compound  symmetry  case  method  remark  result  expt.
Hg2SSe  Pmn21, #31  -  PBEsol+U  -  theoretical band-gap energy 0.00 eV  -
A15 Nb3Ge  -  +3% axial strain in the [001] direction  MS2  -  theoretical band-gap energy 0.00 eV  unstrained Nb3Ge (A15, Pm-3n): band gap = 0 eV (a metal, no gap)
Si3C2Ge  I-4m2, #119  biaxially strained by +3% in the (100) plane  PBEsol  -  mean density of states in a window of roughly ±0.2 eV centred on EF 0.206 states/eV per atom; ħω_p (directional average) 4.885 eV; (ρλ)_avg over directions 17.69 10⁻¹⁶ Ω m²; mean in-plane normal stress in the tension-positive convention 4.653 GPa  -
Al6P2As3Sb  P-4m2  -  r²SCAN  -  softest optical mode frequency at q = 0 (negative if unstable) 61.48 cm^-1  -
Ba2SeH2  I4/mmm  +0.5% biaxial strain in the (100) plane  HSE06  -  theoretical min. direct gap 2.933 eV; energy difference ΔE with respect to the unstrained lattice 0.330 meV atom⁻¹; mean in-plane normal stress in the tension-positive convention 0.425 GPa  -
CdCN2  I-42d, #122  (100) plane strained biaxially by +1.5%, remaining dimensions unchanged  PBEsol  -  energy difference ΔE with respect to the unstrained lattice 3.866 meV atom⁻¹; mean in-plane normal stress in the tension-positive convention 2.431 GPa  -
Mo2LaC2  I4/mmm, #139  -  HSE06  -  mean atomic volume 15.0 Å3/atom  -
BaCdIn3  I4mm  -  PET-OMAD-S (machine-learned potential)  without LO-TO splitting  highest-frequency Γ mode without LO–TO splitting 156 cm^-1  -
Pt3YB  P4mm, #99  -  BEEF-vdW  -  theoretical band-gap energy 0.00 eV  -
GaIBr  C2/m, #12  -  vdW-DF-cx  -  harmonic mean of the directional hole effective masses 0.820 m_e; isotropic shear modulus μ (Hill approximation) 6.34 GPa; Young's modulus (Voigt–Reuss–Hill average) 16.00 GPa; maximum phonon frequency at Γ (simulation cell) 287.1 cm^-1; νH 0.263  -
InPdMg2  P4/mmm, #123  -  r²SCAN  -  ρ0λ within the basal plane 10.73 10⁻¹⁶ Ω m²; ρ × λ parallel to the c axis 9.702 10⁻¹⁶ Ω m²  -
ZnTe  F-43m  +0.8% uniaxial strain along [111]  PBEsol  -  energy difference ΔE with respect to the unstrained lattice 0.388 meV atom⁻¹; uniaxial stress σ (positive in tension) 0.634 GPa  -
AlZr  Cmcm, #63  lattice fixed to that of ZrSi  PBEsol  -  mean density of states in a window of roughly ±0.2 eV centred on EF 0.783 states/eV per atom  -
RuHfBaAs2  I-4m2, #119  lattice fixed to that of BaTaRuAs2  PBEsol+DMFT  -  largest long-lived d-shell local moment in the paramagnetic state 0.204 Bohr magnetons; highest instantaneous on-site magnetic moment of the d electrons 1.512 Bohr magnetons; quasiparticle mass enhancement factor m*/mb 1.164  -
MnLiCsTe2  I-4m2, #119  biaxially strained by -1.6% in the (001) plane  r²SCAN  not the ground state  largest on-site spin moment 4.540 Bohr magnetons; energy difference ΔE with respect to the unstrained lattice 2.333 meV atom⁻¹; mean in-plane normal stress in the tension-positive convention -0.718 GPa  -
MgBa3Ge2  Pn-3m, #224  -  LDA  -  formation energy from the elements -0.30 eV per atom  -
Cu4PdYb  F-43m, #216  -  r²SCAN  -  mean atomic volume 14.2 Å3/atom  -
In2SrO4  Pnma, #62  biaxially strained by -1% in the (010) plane  PBEsol  without LO-TO splitting  highest-frequency Γ mode without LO–TO splitting 597 cm^-1  -
Al5CuW4  P4/mmm, #123  -  r²SCAN  -  mean atomic volume 15.1 Å3/atom  -
Ga3CuAs2Se2  P-4m2, #115  -  HSE06  -  theoretical band-gap energy 1.01 eV  -
Zr2TaIn  P4/mmm  -  LDA  -  mean atomic volume 19.9 Å3/atom  -
Sn2PtSrSi  I4mm, #107  -  HSE06  -  mean atomic volume 23.3 Å3/atom  -
Cs2CuInCl6  Fm-3m  -  HSE06  without LO-TO splitting  highest-frequency Γ mode without LO–TO splitting 267 cm^-1  -
In4ScLuS8  C2/m, #12  -  LDA  -  mean density of states in a window of roughly ±0.4 eV centred on EF 0.381 states/eV per atom  -
Mg2GeO4  Cmc21, #36  -  PBEsol  -  static relative permittivity 19.8  -
Al3Co2Ni  P4/mmm, #123  -  HSE06  -  mean density of states in a window of roughly ±0.2 eV centred on EF 0.223 states/eV per atom  -
NbTaV  I4mm, #107  -  PBEsol  -  (ρλ)_avg over directions 4.792 10⁻¹⁶ Ω m²; ρ0λ within the basal plane 4.231 10⁻¹⁶ Ω m²; ρ × λ parallel to the c axis 6.523 10⁻¹⁶ Ω m²; νH 0.402; vL (polycrystal) 4.701 km s⁻¹; S-wave velocity of the polycrystalline material 1.901 km s⁻¹  -
Ge8SiC  Imm2, #44  biaxially strained by -3.6% in the (001) plane  PBEsol  -  softest optical mode frequency at q = 0 (negative if unstable) 53.61 cm^-1  -
MgCd3Te2SSe  Pm  -  PBEsol  -  vL (polycrystal) 3.562 km s⁻¹; S-wave velocity of the polycrystalline material 1.662 km s⁻¹; θD from elastic constants 180.0 K  -
Zn3Au2Cu  P4/mmm, #123  -  PBEsol  without LO-TO splitting  highest-frequency Γ mode without LO–TO splitting 190 cm^-1  -
PdSe2Br6  P-1  at 4 GPa  M06-2X  -  theoretical band-gap energy 4.28 eV  -
Al2CO  R-3m, #166  -  r²SCAN  without LO-TO splitting  highest-frequency Γ mode without LO–TO splitting 789 cm^-1  -